DFT results

Crystal; Symmetry; Case; Method; Remark; Result; measured
alpha-Si3N4; P31c; -; PBE+D3; doubtful: it includes the strain energy of another functional's geometry; formation energy -1.18 eV per atom; formation enthalpy -828.9 kJ/mol, or -1.227 eV/atom (α)
SnGe15; P3m1; Al substituting for Ge (site 5 of 15), 1 in 45; DFT (r2SCAN); -; substitution energy 0.12 eV; -
orthorhombic ordered In0.5Ga0.5Te0.25Se0.75; Fmm2; -; RPBE; -; theoretical band gap E_g 0.00 eV; -
InGa2Al3P6; Cm; -; DFT (r2SCAN); doubtful: it includes the strain energy of another functional's geometry; formation energy -0.60 eV per atom; -
Sc2TiSiO7; Cm; (010) surface, 13.0 Å film; DFT-PBEsol; -; ionisation energy 6.30 eV; -
tetragonal HfZrTiGeO8; I-4; neutral missing O atom (next to 1 Ge), supercell size: 24 atoms; DFT-PBEsol; -; largest displacement magnitude among host-lattice atoms 0.323 angstrom; -
tetragonal ordered Hf0.25Ti0.75; P4/mmm; (110) slab, 8.5 Å thin film; r2SCAN+SOC; -; density of electronic states g(E) within roughly 0.2 eV on either side of the Fermi level 1.400 states/eV per atom; -
SnGe4Si; P3m1; (11-20) surface, 4.1 Å film, hydrogen-capped; r2SCAN+D3(BJ)-ATM; -; excess energy per unit surface area vs. the bulk and free H2 molecules 0.327 J/m²; -
cubic ordered Mg0.25Zn0.75O; P-43m; -; DFT-PBE; doubtful; average high-frequency dielectric constant 4.442; -
CaFe2P2; I4/mmm; (100) surface, 7.6 Å film; DFT (r2SCAN); doubtful; "density of electronic states g(E) within roughly 0.2 eV on either side of the Fermi level 0.504 states/eV per atom; DOS spin polarization near E_F -38.26 %; maximum spin magnetic moment on a single atom 1.973 μB"; -
tetragonal Ru2Al3; I4/mmm; Cd on the Al site (next to 9 Al and 5 Ru), site fraction 1/27; optB88-vdW; -; density of electronic states g(E) within roughly 0.4 eV on either side of the Fermi level 0.338 states/eV per atom; -
trigonal ZrSSe; P3m1; 2D form, 1 ML; r2SCAN+D3(BJ); -; cleaving energy 0.34 J/m²; -
face-centered cubic metallic silver; -; substitutional Au, site fraction 1/27; PET-MAD-S 1.6 (machine-learned potential); -; substitution energy -0.22 eV; -
Ta3Nb2C5; C2/m; -; revTPSS; -; density of electronic states g(E) within roughly 0.4 eV on either side of the Fermi level 0.326 states/eV per atom; -
2H-gallium(III) antimonide; -; (10-10) slab, 3.8 Å thin film; DFT-PBE; -; ionisation energy 4.95 eV; GaSb (F-43m): ionisation energy 4.91 eV
Zr2AlN3; I4/mmm; (001) surface, 13.3 Å film; DFT (r2SCAN); -; electron work function 2.60 eV; -
rhombohedral WSeTe; R3m; 2D form, 2 ML; PBE+D3(BJ); doubtful; conduction band minimum below the vacuum level 4.48 eV; -
trigonal CaCd2As2; P-3m1; (11-20) slab, 4.5 Å thin film; GLLB-SC; -; theoretical band gap E_g 2.23 eV; -
cubic AgSn2; Fm-3m; neutral missing Ag atom, supercell size: 24 atoms; DFT-PBE; -; density of electronic states g(E) within roughly 0.4 eV on either side of the Fermi level 0.520 states/eV per atom; -
tetragonal titanium orthosilicate; I-4m2; -; PW91; -; theoretical band gap E_g 2.08 eV; -
rhombohedral ordered Ba0.5Ca0.5F2; R-3m; Lu on the Ba site, site fraction 1/4; DFT-PBE; -; "a-axis length 4.077 angstrom; length of lattice vector c 20.70 angstrom; mean dopant–neighbour distance over the 8 closest atoms 2.357 angstrom; volumetric strain based on volume per atom -4.270 %"; -
hexagonal NbCrGe; P-62m; -; revPBE; -; theoretical band gap E_g 0.00 eV; -
SnGeSi2O8; Pmmm; -; DFT-PBEsol; -; static relative permittivity 21.1; -
trigonal HfMoCN; P3m1; Sn on the Mo site, 11.1% Sn doping; DFT-PBE; -; density of electronic states g(E) within roughly 0.4 eV on either side of the Fermi level 0.429 states/eV per atom; -